compound	symmetry	case	method	remark	result	measured
NaMg2AlS4	I-42m	-	r2SCAN+D4	-	V/N 22.4 Å³/atom	-
antifluorite Mg₂C	-	-1.5% biaxial strain in the (001) plane	r2SCAN meta-GGA	without LO-TO splitting	maximum zone-center phonon frequency (no LO-TO splitting) 440 cm^-1	-
CrRh4	I4/mmm	-	MACE-MPA-0 (machine-learned potential)	-	G_Hill 132.1 GPa; Hill-averaged Young's modulus 336.9 GPa; stiffness matrix element C11 446.1 GPa; stiffness matrix element C12 112.8 GPa; stiffness matrix element C13 185.5 GPa; stiffness matrix element C33 387.8 GPa	-
In₃GaBi₄ intermetallic	I4̄2m	-	r2SCAN meta-GGA	-	heat of formation -0.06 eV atom⁻¹	-
RbNa₂Bi intermetallic	Fm3̄m	-	SevenNet-0 (machine-learned potential)	-	V/N 33.3 Å³/atom	-
BiSbSe₃	Pmn2₁	-	rVV10	without LO-TO splitting	maximum zone-center phonon frequency (no LO-TO splitting) 191 cm^-1	-
Al₂TeSe₄	I4/m	-	SOGGA	-	heat of formation -0.56 eV atom⁻¹	-
Au₃Si (gold silicide)	I4/mcm	-	DFT-LDA	-	density of states within about 0.2 eV of the Fermi energy 0.451 states/eV per atom	-
B₄P₂AsSb	P3m1	-	GGA-PBEsol	-	heat of formation -0.02 eV atom⁻¹	-
Zr2Si	I4/mcm	-	HISS	-	lowest zone-center optical phonon frequency (negative if imaginary) 154.7 cm^-1	-
Ru₂CaGeP	I4mm	-	DFT-LDA	-	heat of formation -0.79 eV atom⁻¹	-
SrInP (strontium indium phosphide)	P3m1	-	GGA-PBEsol	-	V/N 27.5 Å³/atom	-
TaIr2In	Fm-3m	-	RPA@r2SCAN	doubtful: it includes the strain energy of another functional's geometry	heat of formation -0.28 eV atom⁻¹	-
TiMoN	P4/nmm	-	HSE06 hybrid DFT	-	bulk elastic modulus 276 GPa	-
InHg₂AgSe₂S₂	Cm	-	HSE06 hybrid DFT	-	calculated E_g (direct) 0.380 eV	-
YZrP2	R-3m	-	GGA-PBEsol	without LO-TO splitting	maximum zone-center phonon frequency (no LO-TO splitting) 345 cm^-1	-
CGe₂Si₅	P3m1	+1.5% shear strain between [11-20] and [1-100]	r2SCAN meta-GGA	-	mean nearest-neighbor separation 2.222 Å; distance from carbon to the closest atom in its first coordination shell 2.016 Å; longest C–X distance (X = first-shell neighbor) 2.247 Å	-
Cs₂LiAlCl₆ (cesium lithium aluminum chloride)	Fm3̄m	-	GGA-PBEsol	-	effective mass of electrons 0.50 m₀	-
CaTiO3	Imma	-	HSE06 hybrid DFT	-	calculated bandgap energy 3.74 eV	CaTiO3 (Pnma): band gap = 3.62 eV
ScTa₂Zn₆ intermetallic	P6/mmm	-	GGA-PBEsol	-	calculated bandgap energy 0.00 eV	-
Sc2Te	I4/mmm	-	GGA-PBEsol	-	calculated bandgap energy 0.00 eV	-
SrMoF₆ (strontium molybdenum fluoride)	I4/m	+1% uniaxial strain along [110]	r2SCAN meta-GGA	doubtful: the run may have ended in a false, metastable or unconverged electronic or spin state	lowest zone-center optical phonon frequency (negative if imaginary) -1739 cm^-1	-
Nb₂Zr₂CN₃	P4mm	-	PET-OMAD-S (machine-learned potential)	-	stiffness matrix element C44 108.5 GPa; Poisson's ratio ν_H in the Hill approximation 0.253; polycrystalline longitudinal sound velocity 7.520 km s⁻¹; shear sound speed (polycrystalline) 4.324 km s⁻¹; Debye temperature from elastic wave velocities 636.6 K	-
Ta₂Mo₃VC₃ (tantalum molybdenum vanadium carbide)	P3m1	on the lattice of Ta2Nb3VC3	GGA-PBEsol	-	density of states within about 0.2 eV of the Fermi energy 0.489 states/eV per atom	-